Compound & Space group & Case & Method & Remark & Result \\
\hline
wurtzite CdO & - & neutral V_Cd defect, supercell of 36 atoms & DFT (PBEsol) & doubtful: the moment doesn't fit the electron count, so bands are partly filled on this k-mesh & total spin moment per cell 1.852 μ_B; maximum local spin moment 0.224 μ_B \\
CaMn2O4 & No. 70 & Co_Mn defect, 1/8 substitution & WC & - & total spin moment per cell 2 μ_B; maximum local spin moment 3.562 μ_B \\
cubic perovskite CsCdF3 & - & neutral V_Cs defect, supercell of 40 atoms & DFT (PBE) & doubtful & total spin moment per cell 0.244 μ_B; maximum local spin moment 0.009 μ_B \\
Hf2TiVO8 & No. 8 & N_O defect (next to 1 Hf, 1 Ti and 1 V), dopant: N, 6.25% & DFT (PBEsol) & - & total spin moment per cell 0.998 μ_B; maximum local spin moment 0.762 μ_B \\
Y3ScIn4Al4N12 & P3m1 & neutral In vacancy (site 1 of 2), 24-atom cell & DFT (PBEsol) & doubtful: the moment doesn't fit the electron count, so bands are partly filled on this k-mesh & total spin moment per cell 2.375 μ_B; maximum local spin moment 0.256 μ_B \\
LaYAl2O6 & No. 155 & neutral V_Y defect, supercell of 40 atoms & DFT (PBEsol) & - & total spin moment per cell 2.954 μ_B; maximum local spin moment 0.225 μ_B \\
Sr4As2O & I4/mmm & Ge substituting for As, 1 in 10 & r2SCAN meta-GGA & - & total spin moment per cell 1 μ_B; maximum local spin moment 0.263 μ_B \\
CoC2N2S2 & No. 12 & neutral V_Co defect, supercell of 28 atoms & r²SCAN+rVV10 & - & total spin moment per cell 1 μ_B; maximum local spin moment 0.565 μ_B \\
CrO3 & Ama2 & P substituting for O (site 3 of 3), under -1.2% of biaxial strain in the (001) plane, 16.7% P & HSE06 hybrid DFT & - & total spin moment per cell 5 μ_B; maximum local spin moment 2.175 μ_B \\
NaYS2 & R-3m & neutral Y vacancy, 28-atom cell & r2SCAN meta-GGA & doubtful & total spin moment per cell 3.001 μ_B \\
KNbO3 & Amm2 & neutral K vacancy, 30-atom cell & BLYP & doubtful & total spin moment per cell 0.330 μ_B; maximum local spin moment 0.030 μ_B \\
LiBr & No. 194 & neutral Li_i defect, supercell of 48 atoms & r2SCAN meta-GGA & doubtful & total spin moment per cell 0.064 μ_B; maximum local spin moment 0.002 μ_B \\
ordered WS1.25Se0.75 & No. 6 & substitutional vanadium impurity at the tungsten site (site 3 of 4), dopant: V, 12.5% & r²SCAN+D3(BJ) & doubtful: the moment doesn't fit the electron count, so bands are partly filled on this k-mesh & total spin moment per cell 0.656 μ_B; maximum local spin moment 0.479 μ_B \\
ordered Mg0.5Zn0.5S0.5Se0.5 & No. 156 & neutral V_Mg defect (next to 1 S and 3 Se), supercell of 48 atoms & DFT (PBE) & doubtful: the moment doesn't fit the electron count, so bands are partly filled on this k-mesh & total spin moment per cell 0.821 μ_B; maximum local spin moment 0.108 μ_B \\
Ga2Te2S & No. 9 & neutral V_Ga defect (next to 1 S and 3 Te), supercell of 40 atoms & HSE06 hybrid DFT & doubtful & total spin moment per cell 1 μ_B \\
Al4BAs5 & No. 8 & neutral V_As defect (site 2 of 5), supercell of 30 atoms & DFT (PBE) & doubtful & total spin moment per cell 0.124 μ_B; maximum local spin moment 0.011 μ_B \\
BiSb3Se3Te3 & Cm & neutral Bi-on-Se antisite (next to 3 Bi and 3 Sb), 30-atom cell & PBE+D3(BJ) & doubtful & total spin moment per cell 0.178 μ_B; maximum local spin moment 0.019 μ_B \\
CaPbMo2O8 & No. 82 & Cl_O defect (site 1 of 2), dopant: Cl, 12.5% & PBE+U & - & total spin moment per cell 1 μ_B; maximum local spin moment 0.882 μ_B \\
sinoite (Si2N2O) & - & S_N defect, 1/16 substitution & DFT (PBE) & - & total spin moment per cell 1 μ_B; maximum local spin moment 0.114 μ_B \\
2H-CuAlO2 & P63/mmc & neutral Al vacancy, under -2.4% of biaxial strain in the (0001) plane, 32-atom cell & r2SCAN meta-GGA & - & total spin moment per cell 3 μ_B; maximum local spin moment 0.237 μ_B \\
MgCd2Zn3O6 & No. 156 & Ag_Zn defect (site 2 of 3), 1/9 substitution & rSCAN & doubtful: the moment doesn't fit the electron count, so bands are partly filled on this k-mesh & total spin moment per cell 0.750 μ_B; maximum local spin moment 0.230 μ_B \\
ordered AlAs0.875Sb0.125 & No. 5 & neutral Al_As defect (site 1 of 4), supercell of 32 atoms & r2SCAN meta-GGA & doubtful: the moment doesn't fit the electron count, so bands are partly filled on this k-mesh & total spin moment per cell 0.666 μ_B; maximum local spin moment 0.057 μ_B \\
ordered SrSe0.5S0.5 & No. 123 & Sb_Se defect, 1/8 substitution & BLYP & - & total spin moment per cell 1 μ_B; maximum local spin moment 0.597 μ_B \\
WN2 & No. 227 & O_N defect, 1/16 substitution & DFT (PBEsol) & doubtful & total spin moment per cell 0.011 μ_B; maximum local spin moment 0.001 μ_B \\
ordered Ga0.25Al0.75P & No. 1 & neutral Ga_P defect (site 2 of 4), supercell of 32 atoms & r²SCAN+D3(BJ) & - & total spin moment per cell 2 μ_B; maximum local spin moment 0.283 μ_B \\
Cd2HgS2Se & No. 156 & neutral V_Cd defect (next to 1 S and 3 Se), supercell of 24 atoms & DFT (PBEsol) & doubtful: the moment doesn't fit the electron count, so bands are partly filled on this k-mesh & total spin moment per cell 0.672 μ_B; maximum local spin moment 0.075 μ_B \\
Al3V3C4O4 & No. 6 & neutral Va_V defect (next to 2 C and 3 O), supercell of 28 atoms & HSE06 hybrid DFT & - & total spin moment per cell 3 μ_B; maximum local spin moment 1.020 μ_B \\
HfSSe & - & neutral V_Se defect (site 1 of 3) in a sheet, supercell of 27 atoms & DFT-LDA & doubtful & total spin moment per cell 0.000 μ_B \\
CdGa2O4 spinel & - & neutral V_Ga defect, supercell of 28 atoms & r²SCAN+D3(BJ) & - & total spin moment per cell 3 μ_B; maximum local spin moment 0.399 μ_B \\
hexagonal GaS & - & neutral S_Ga defect, supercell of 32 atoms & PBE+D3 & - & total spin moment per cell 1 μ_B; maximum local spin moment 0.279 μ_B \\
ScInO3 & No. 194 & neutral V_In defect, supercell of 30 atoms & r2SCAN meta-GGA & - & total spin moment per cell 3 μ_B; maximum local spin moment 0.269 μ_B \\
zinc blende SiC & - & In_Si defect, 1/16 substitution & r²SCAN+D3(BJ) & doubtful & total spin moment per cell 0.297 μ_B; maximum local spin moment 0.015 μ_B \\